{"formula": "H at an interstitial site in amorphous Ga-Zn oxide (Ga:Zn = 1:5 at. ratio)", "xc": "HSE06", "remark": "a learned potential made the glass; not checked against measurements; the RPA puts such levels lower in energy; some of its traps are shallow in r2SCAN, and may ionise in a larger cell", "standard deviation over samples of the transition level (+1/-1, between each charge's most stable site) [eV]": 0.12}
{"formula": "H interstitial in amorphous In-Ga-Zn-O (In:Ga:Zn = 3:2:1)", "xc": "HISS", "remark": "a learned potential made the glass; not checked against measurements; some of its traps are shallow in r2SCAN, and may ionise in a larger cell", "standard deviation over samples of the transition level (+1/-1, between each charge's most stable site) [eV]": 0.17}
{"formula": "H interstitial in amorphous In-Ga-Zn-O (In:Ga:Zn = 1:1:4)", "xc": "HSE06 (relaxed in HSE06)", "remark": "a learned potential made the glass; not checked against measurements; the RPA puts such levels lower in energy; some of its traps are shallow in r2SCAN, and may ionise in a larger cell", "standard deviation over samples of the transition level (+1/-1, between each charge's most stable site) [eV]": 0.28}
{"formula": "hydrogen interstitial (H_i) in amorphous In₂O₃", "xc": "DD-PBE0", "remark": "a learned potential made the glass; not checked against measurements", "standard deviation over samples of the transition level (+1/-1, between each charge's most stable site, counting only the hydride at -1) [eV]": 0.12}
{"formula": "interstitial H in amorphous In-Ga-Zn oxide (In:Ga:Zn = 1:3:2)", "xc": "DD-PBE0", "remark": "a learned potential made the glass; not checked against measurements", "standard deviation over samples of the transition level (+1/-1, between each charge's most stable site, counting only the hydride at -1) [eV]": 0.15}
{"formula": "H at an interstitial site in amorphous Ga-Zn oxide (Ga:Zn = 5:1 at. ratio)", "xc": "HSE06 (relaxed in HSE06)", "remark": "a learned potential made the glass; not checked against measurements; the RPA puts such levels lower in energy", "standard deviation over samples of the transition level (+1/-1, between each charge's most stable site, counting only the hydride at -1) [eV]": 0.13, "standard deviation over samples of the transition level (+1/-1, between each charge's most stable site) [eV]": 0.16}
{"formula": "H interstitial in amorphous In-Ga-Zn-O (In:Ga:Zn = 2:1:3)", "xc": "HISS", "remark": "a learned potential made the glass; not checked against measurements; some of its traps are shallow in r2SCAN, and may ionise in a larger cell", "standard deviation over samples of the transition level (+1/-1, between each charge's most stable site) [eV]": 0.26}
{"formula": "H at an interstitial site in amorphous In-Zn oxide (In:Zn = 1:5 at. ratio)", "xc": "DD-PBE0", "remark": "a learned potential made the glass; not checked against measurements; some of its traps are shallow in r2SCAN, and may ionise in a larger cell", "standard deviation over samples of the transition level (+1/-1, between each charge's most stable site) [eV]": 0.24}
{"formula": "oxygen vacancy in amorphous In–Zn–O (In:Zn = 1:2)", "xc": "HSE06", "remark": "a learned potential made the glass; not checked against measurements; the RPA puts such levels lower in energy; some of its traps are shallow in r2SCAN, and may ionise in a larger cell", "standard deviation over samples of the transition level (+2/0, between each charge's most stable site) [eV]": 0.14}
{"formula": "H interstitial in amorphous In-Ga-Zn-O (In:Ga:Zn = 1:4:1)", "xc": "HSE06 (relaxed in HSE06)", "remark": "a learned potential made the glass; not checked against measurements; the RPA puts such levels lower in energy", "standard deviation over samples of the transition level (+1/-1, between each charge's most stable site, counting only the hydride at -1) [eV]": 0.19}
{"formula": "an O vacancy in amorphous In-Ga-Zn oxide (In:Ga:Zn = 3:1:2)", "xc": "DD-PBE0", "remark": "a learned potential made the glass; not checked against measurements; some of its traps are shallow in r2SCAN, and may ionise in a larger cell", "standard deviation over samples of the transition level (+2/0, between each charge's most stable site) [eV]": 0.17}
{"formula": "H interstitial in amorphous In-Ga-Zn-O (In:Ga:Zn = 2:1:2)", "xc": "r²SCAN", "remark": "a learned potential made the glass; not checked against measurements; the RPA puts such levels lower in energy", "standard deviation over samples of the transition level (+1/-1, between each charge's most stable site, counting only the hydride at -1) [eV]": 0.05}
{"formula": "V_O in amorphous In-Ga-Zn-O (In:Ga:Zn = 1:3:6 at. ratio)", "xc": "DD-PBE0", "remark": "a learned potential made the glass; not checked against measurements", "standard deviation over samples of the transition level (+2/0, between each charge's most stable site) [eV]": 0.12}
{"formula": "interstitial H in amorphous In-Ga-Zn oxide (In:Ga:Zn = 2:3:1)", "xc": "DD-PBE0", "remark": "a learned potential made the glass; not checked against measurements; some of its traps are shallow in r2SCAN, and may ionise in a larger cell", "standard deviation over samples of the transition level (+1/-1, between each charge's most stable site) [eV]": 0.19}
{"formula": "interstitial H in amorphous Ga-Zn oxide (Ga:Zn = 1:2)", "xc": "r²SCAN", "remark": "a learned potential made the glass; not checked against measurements; the RPA puts such levels lower in energy", "standard deviation over samples of the transition level (+1/-1, between each charge's most stable site, counting only the hydride at -1) [eV]": 0.22, "standard deviation over samples of the transition level (+1/-1, between each charge's most stable site) [eV]": 0.20}
{"formula": "H_i in low-density a-InGaZnO₄ (ρ = 5.24 g/cm³)", "xc": "DD-PBE0", "remark": "a learned potential made the glass; not checked against measurements", "standard deviation over samples of the transition level (+1/-1, between each charge's most stable site, counting only the hydride at -1) [eV]": 0.14}
{"formula": "H interstitial in amorphous In-Ga-Zn-O (In:Ga:Zn = 1:1:2)", "xc": "DD-PBE0", "remark": "a learned potential made the glass; not checked against measurements", "standard deviation over samples of the transition level (+1/-1, between each charge's most stable site, counting only the hydride at -1) [eV]": 0.13}
{"formula": "interstitial H in amorphous In-Ga-Zn oxide (In:Ga:Zn = 3:1:1)", "xc": "r²SCAN", "remark": "a learned potential made the glass; not checked against measurements; the RPA puts such levels lower in energy; some of its traps are shallow in r2SCAN, and may ionise in a larger cell", "standard deviation over samples of the transition level (+1/-1, between each charge's most stable site) [eV]": 0.13}
{"formula": "H interstitial in amorphous In-Ga-Zn-O (In:Ga:Zn = 4:1:1)", "xc": "HISS", "remark": "a learned potential made the glass; not checked against measurements", "standard deviation over samples of the transition level (+1/-1, between each charge's most stable site, counting only the hydride at -1) [eV]": 0.22}
{"formula": "an O vacancy in amorphous In-Ga-Zn oxide (In:Ga:Zn = 1:2:1)", "xc": "r²SCAN", "remark": "a learned potential made the glass; not checked against measurements; the RPA puts such levels lower in energy", "standard deviation over samples of the transition level (+2/0, between each charge's most stable site) [eV]": 0.17}
{"formula": "V_O in amorphous In-Ga-Zn-O (In:Ga:Zn = 4:2:3 at. ratio)", "xc": "r²SCAN", "remark": "a learned potential made the glass; not checked against measurements; the RPA puts such levels lower in energy", "standard deviation over samples of the transition level (+2/0, between each charge's most stable site) [eV]": 0.10}